When Ga2Se2Te [R-3m] (-0.5% (0001) biaxial strain) is calculated with LDA (remark: without LO-TO splitting), the top zone-centre optical mode is 234 cm⁻¹.